Within PBEsol+D3, Cs3H2F in Immm is found to have a formation enthalpy of -1.05 eV atom⁻¹.
rhombohedral Nb3WS6 in R3 was studied in PET-OMAD-S (machine-learned potential), where its min. optical phonon freq. at Γ (imag. as negative) equals 125.1 cm^-1.